First-principles data

reaction Ni(tmeda)Cl* + AlH(CH3)2Cl* → NiH(tmeda)Cl* + Al(CH3)2Cl* on Al-terminated NiAl(100), tmeda: tetramethylethylenediamine
functional: r2SCAN+rVV10//rev-vdW-DF2
remark: this method puts whole depositions too far uphill; a bond is so stretched that an adsorbate may be little more than its pieces
reaction energy relative to isolated adsorbed species, without coadsorbate interactions: -0.32 eV

fluorinated α-Al2O3(0001), with 15.3 F per nm², ligand transfer F* + Al(CH3)3 → CH3* + AlF(CH3)2, which hands CH3 to a top Al atom (originally bonded to 3 O and 3 F; already with 1 CH3 in place of as many F), 1.37 nm² cell
functional: r2SCAN+rVV10
remark: not checked against measurements; a surface atom is also pulled from its site; other bonds change too; the product has a lower form
ΔE (separated reactants → separated products): 2.84 eV
product desorption energy: 2.55 eV

adsorbed cyclo[CH(SiI$_{3}$)CHCHCHCH] → adsorbed cyclopentadienyl + adsorbed SiI$_{3}$ on MoSi$_{2}$(110) in its tetragonal form, Mo/Si-terminated
functional: RPBE//rev-vdW-DF2
remark: not checked against measurements
reaction energy relative to isolated adsorbed species, without coadsorbate interactions: -0.41 eV

adsorbed AlH$_{2}$Cl → adsorbed AlHCl + adsorbed H on θ-CuAl$_{2}$(101) with Al/Cu termination
functional: optB88-vdW//rev-vdW-DF2
remark: this method puts whole depositions too far uphill
reaction energy relative to isolated adsorbed species, without coadsorbate interactions: -0.10 eV

Al$_{2}$SiO$_{5}$ (amorphous), reaction Al-O + H2 → Al-H + H-O of one molecule with one Al-O bond, one bond selected for low E$_{TS}$, r = 1.92 Å, CN(attacked Al) = 5 O, CN(leaving O) = 3 Al, θ(Al–O–Al) = 124° and 127° relative to the bond
functional: rev-vdW-DF2 on r2SCAN+rVV10 geometries
remark: the same calculation in r2SCAN+rVV10 missed its lab check on reaction energies; a learned potential made the glass; the search is unsure in glasses with a metal
energy of the product minus that of the free molecule plus the empty glass: 0.68 eV

the reaction CHC* → C2* + H* on Ru/Si-terminated CsCl-type RuSi(110) precovered with 14.4 Si per nm², 0.97 nm² cell
functional: rev-vdW-DF2
remark: not checked against measurements; an adsorbed state may be short-lived; the surface itself rearranges
reaction energy relative to isolated adsorbed species, without coadsorbate interactions: 0.70 eV

CH$_{2}$CC* → CHCC* + H* on Co/Si-terminated CoSi$_{2}$(110)
functional: rev-vdW-DF2
remark: not checked against measurements
reaction energy relative to isolated adsorbed species, without coadsorbate interactions: 0.01 eV

pristine InAs(110), etch step Cl2(g) → Cl (on 1 As) + Cl (on 1 In) (Cl2 breaking its Cl-Cl bond), in-plane cell area of 1.57 nm²
functional: rev-vdW-DF2//r2SCAN+rVV10
remark: not checked against measurements
reaction energy ΔE$_{r}$ (product relative to isolated reactants): -2.69 eV